Task: estimate the r2SCAN result for an O atom (bonded to 4 In; 2.56 Å from the defect) at an O vacancy (charge 0; the missing O was bonded to 2 In and 2 Zn; nearest metals In at 1.4 Å, Zn at 1.8 Å, Zn at 2.6 Å, In at 2.6 Å and Zn at 3.1 Å) in amorphous In-Ga-Zn oxide (In:Ga:Zn = 5:1:3) (remark: such values missed their lab check; a learned potential made the glass).
Answer: nuclear quadrupole coupling constant C_Q of ¹⁷O 4.64 MHz and quadrupolar asymmetry 0.23